Task: estimate the HSE06 ΔSCF on r²SCAN geometries result for Pt on Hf's site in HfZrO4 (Pc) (polar orthorhombic phase, Hf and Zr in alternate (001) planes, charge -4, atom: O with 1 Pt at 2.03 Å, 2 Zr at 2.06 to 2.57 Å, 1 Hf at 2.10 Å and 2 O at 2.52 to 2.53 Å, 2.0 Å from the defect) (remark: such values missed their lab check).
Answer: O 1s binding energy shift with respect to the corresponding site in the pristine bulk -0.45 eV and O 1s core-level binding energy shift relative to the average over O sites in the perfect crystal -0.69 eV